β-gallia, defect pair of a N substitutional on O and a Ga monovacancy, with the Ga site 4-coordinated by O (⟨d⟩ = 1.84 Å) and the O site 3-coordinated by Ga (⟨d⟩ = 1.87 Å), net spin moment 1 μ_B at q = +1, 2 μ_B at q = 0, q = +1 metastable by HSE06 (remark: it has rearranged away from the named sites; the same atoms are lower as another defect; one charge is never the lowest (negative U); the host also self-traps holes; such energies were too low in their lab check) → vertical photoluminescence energy for hole capture at charge 0 0.49 eV
Ge vacancy near the GeO2/Ge(001) interface, site in the amorphous GeO2 film, 0.1 Å off interface 2, bonds to 1 germanium and 3 oxygen by HSE06 (remark: one site in one model; one charge is only metastable; the defect moves or rebonds away from this site; includes a wider rearrangement of the stack; this method missed its lab check; includes rebonding) → mass-weighted structural difference between the equilibrium geometries in charge states 0 and -2 34.7 amu^½ Å
Ta(CH3O)5(NH)* decomposition to Ta(CH3O)5* and NH* over the N-terminated (10-11) facet of epsilon-TaN by RPBE//rev-vdW-DF2 (remark: a much lower path may exist) → Ea from the adsorbed reactant 1.85 eV
supported 3-atom Co cluster on hydroxylated m-HfO2(-111) bearing 2.3 terminal and 2.3 bridging OH groups per square nanometre, most stable configuration found, no reaction with the surface by rev-vdW-DF2 (remark: the same calculation in r2SCAN+rVV10 missed its lab check; rests on an intact structure that is metastable against reacting with the surface) → Eb/n relative to isolated adatoms (positive = attractive) 0.63 eV, single-atom removal energy, referenced to an isolated adatom on the surface 1.34 eV, E_f/atom, referenced to the bulk metal 2.13 eV, Eb = (E_slab + n E_atom − E_cluster/slab)/n 3.04 eV
NaCl-type MgO supercell (16 f.u.) with 2 Ga and 2 Li substituting for Mg, most stable of the configurations tested, unstressed P4/mmm structure by r2SCAN+rVV10 (remark: not checked against measurements) → mean magnesium–ligand distance 2.086 angstrom, d_min of Mg bonds 2.030 angstrom, effective coordination number of Mg 6, largest magnesium shift from the ideal position 0.06 angstrom, mean lithium–ligand distance 2.151 angstrom, d_min of Li bonds 2.081 angstrom
Zn4SeS3 in P-43m, cubic, Cr in an interstitial position, ordered phase of the alloy by HSE06 → nearest-neighbour distance dNN of Cr (neighbour: Se), charge +2 2.60 angstrom, nearest-neighbour distance dNN of Cr (neighbour: S), charge +1 2.41 angstrom
amorphous phase of In-Ga-Zn-O with 1:4:1 cation stoichiometry, O atom (bonded to 3 Ga; 3.25 Å from the defect) at an O vacancy with one H 2.0 Å away (charge -1; as H on metal; the missing O was bonded to 1 In and 2 Ga; the metals nearest to the vacant site are Ga at 1.5 Å, In at 1.6 Å, Ga at 2.3 Å, Ga at 3.3 Å and Zn at 3.6 Å) by r2SCAN (remark: such values missed their lab check; a learned potential made the glass; metals trap two of the electrons, and in HSE06 such forms are almost never as stable as charge +1) → ¹⁷O C_Q 4.26 MHz, quadrupole asymmetry parameter η 0.61
Ir_5 cluster on fluorinated α-Al2O3(0001) (15.3 bridging F/nm²), most stable configuration found, no reaction with the surface by rev-vdW-DF2 (remark: the same calculation in r2SCAN+rVV10 missed its lab check; the flat form isn't level) → Eb/n relative to isolated adatoms (positive = attractive) 3.84 eV, single-atom removal energy, referenced to an isolated adatom on the surface 4.75 eV, E_f/atom, referenced to the bulk metal 3.70 eV, Eb = (E_slab + n E_atom − E_cluster/slab)/n 4.01 eV, dissociation energy into adsorbed 3-atom and 2-atom clusters 5.43 eV
MgO (magnesia) in Fm-3m, cubic, defect pair of a Ga substitutional on Mg and an O monovacancy, lowest-energy structure taken separately for each charge by r2SCAN (remark: not checked against measurements) → relaxation volume of the defect with charge -1, electron chemical potential at the VBM 14.1 Å3, relaxation volume in charge state -1 with the Fermi level at the conduction band minimum 4.3 Å3, lower bound over defect orientations of the formation energy change per unit tensile biaxial strain in the (001) plane, charge -1, Fermi level at VBM -234 meV/%, maximum dE_f/dε over defect orientations for biaxial tensile strain in the (001) plane, q = -1, EF at the VBM -188 meV/%, minimum ∂E_form/∂ε over orientations, uniaxial tension along [110] with lateral relaxation, charge state -1, Fermi level at Ev -111 meV/%, max ∂E_form/∂ε for [110] uniaxial stress, tension positive, maximum taken over orientations, charge state q = -1, εF = VBM -89 meV/%
reaction H2O* + I* → HI* + OH* on Mo/Si-terminated tetragonal MoSi2(110) by optB88-vdW//rev-vdW-DF2 (remark: not checked against measurements) → reaction energy with each species adsorbed separately 0.82 eV
reaction Ru(dmpd)2* + H* → Ru(dmpd)* + Hdmpd* on Ru(0001), Hdmpd: 2,4-dimethyl-1,3-pentadiene, dmpd: 2,4-dimethylpentadienyl by rev-vdW-DF2 (remark: this method missed its lab check; the path may rise further; the barrier may be far too high, as the path may not begin at the reactant's lowest pose; only an estimate, as no saddle converged) → transition-state energy relative to the separately adsorbed reactants 0.59 eV
hydroxylated (0001)-oriented wurtzite ZnO surface with 5.6 × 10¹⁴ bridging OH/cm², band of the bend of OH bonded to Hf and Zn (the higher in wavenumber of 2 such; one mode per cell) at the reacting site after the step O-H* + HfCl4 → O-HfCl3* + HCl, 1.1 nm² surface cell by rev-vdW-DF2 (remark: such values missed their lab check in r2SCAN+rVV10; the slab has an unscreened polarization field; the product may have lower forms) → harmonic frequency ω 1279 1/cm